Computed values

Task: estimate the r2SCAN result for MgHgO2 (R-3m, #166) (at 8 GPa).
Answer: volume 12.5 Å3/atom

Task: estimate the PET-MAD-S 1.6 (machine-learned potential) result for Ti2ZnGa (P4/mmm, #123).
Answer: volume 15.3 Å3/atom

Task: estimate the PBEsol result for TiV2C (Cmcm).
Answer: Debye characteristic temperature from elastic data 672.0 K

Task: estimate the PET-OMat-S (machine-learned potential) result for CuNiGe3O8 (Cm, #8) (remark: without LO-TO splitting).
Answer: ω_max(Γ) 699 cm⁻¹

Q: What does HSE06 give for Ba2CuIn (Fm-3m, #225)?
A: The volume is 36.2 Å3/atom.

Task: estimate the r2SCAN result for Cd3Pt4In (I4/mmm).
Answer: lowest optical phonon frequency at Γ (imaginary shown as negative) 66.76 cm⁻¹

Q: What does r2SCAN give for MgLaNi2P2 (P-3m1, #164)?
A: The lowest optical phonon frequency at Γ (imaginary shown as negative) is 109.3 cm⁻¹.

Task: estimate the HSEsol result for PdPt7In4 (P-1, #2).
Answer: calculated band-gap energy 0.00 eV

Q: What does r2SCAN give for Cu2ZnSiS2Se2 (C2, #5)?
A: The volume is 19.4 Å3/atom.

Q: What does LDA give for ZrTiGe (P-62m, #189)?
A: The N(E) within ~0.2 eV of E_F is 0.656 states/eV per atom.

Q: What does r2SCAN give for AgCuF6 (P312, #149) (remark: without LO-TO splitting)?
A: The ω_max(Γ) is 489 cm⁻¹.

Task: estimate the r2SCAN+D3(BJ)-ATM result for CaCuF6 (R-3) (-1.6% biaxial strain in the (0001) plane) (remark: doubtful: the average over energy may be far from the value at the Fermi level itself, and can even change the other way).
Answer: N(E) within ~0.2 eV of E_F 0.619 states/eV per atom

Task: estimate the MACE-MPA-0 (machine-learned potential) result for Sc3Se2S2 (C2/m) (+3% biaxial strain in the (001) plane) (remark: without LO-TO splitting).
Answer: ω_max(Γ) 255 cm⁻¹

Task: estimate the LDA result for MnInNO (Pmc21) (on the lattice of MgInNO).
Answer: magnetic moment 1.21 μB/atom

Q: What does MACE-MPA-0+D3(BJ) (machine-learned potential) give for MgCdZn2S4 (Amm2, #38)?
A: The E_form is -0.97 eV atom⁻¹.

Task: estimate the SOGGA result for Zr4N3 (R-3m, #166) (fixed Ti4N3 cell).
Answer: N(E) within ~0.2 eV of E_F 0.424 states/eV per atom